When Ta<sub>2</sub>CdBr<sub>6</sub> in C2/m is calculated with r²SCAN+D3(BJ), the ΔH<sub>f</sub> is -0.96 eV atom⁻¹.

When TiIrGa in P6<sub>3</sub>/mmc is calculated with DFT-LDA (remark: doubtful: it includes the strain energy of another functional's geometry), the ΔH<sub>f</sub> is -0.72 eV atom⁻¹.